{"formula": "2H-MoSe2", "case": "Al interstitial defect (Al_i)", "xc": "DD-RSH-CAM", "nearest-neighbour Al–Se distance, charge state +3 [angstrom]": 2.51}